crystal  symmetry  functional  remark  highest Γ-point phonon frequency [cm-1]
KV$_4$O$_{10}$  Cmcm  PBE+U  without LO-TO splitting  1041
zircon-type ScPO$_4$  -  vdW-DF2  without LO-TO splitting  982